Computed values

At the DFT-PBEsol level, a neutral Zn vacancy in GdZnAsO (P4/nmm) (32-atom cell) shows a max. displacement of host atoms of 0.164 Å.

At the DFT-r2SCAN level, a neutral vacancy on the In sublattice (site 5 of 6) in In3NPSb (Cm) (36-atom cell) shows a max. displacement of host atoms of 0.617 Å.

According to DFT-r2SCAN, a neutral Pd interstitial in Pd7SnSb2 (I4/mmm) (30-atom cell) has a max. displacement of host atoms of 0.168 Å.

According to DFT-r2SCAN, a neutral Al interstitial in Mn2Al3Si2 (Cm) (35-atom cell) has a max. displacement of host atoms of 1.139 Å.